DFT results

## SnSiGe₂ [R3m, No. 160], (112̄0)-oriented surface, 6.3 Å film, hydrogen-capped
PBE results
ionization potential: 4.74 eV